Simulation summary

A Zn substitutional on Ag (Zn_Ag) in AgGa₂Al₅ in C2/m, no. 12 (1/4 substitution) was studied in r2SCAN meta-GGA, where its DOS within ~0.4 eV of EF equals 0.321 states/eV per atom.